DFT results

Formula	Method	C-C distance in the transition state (breaking bond) [Å]	Magnitude of the transition state's imaginary frequency (rigid slab) [cm-1]	Net Bader charge on the adsorbate in the transition state [e]	Zero-point correction to the forward barrier [eV]
dissociation step *CCHCC(C)O → *CCHC + *CCO on the (211) facet of Ir	rev-vdW-DF2	2.01	485	-1.04	-0.08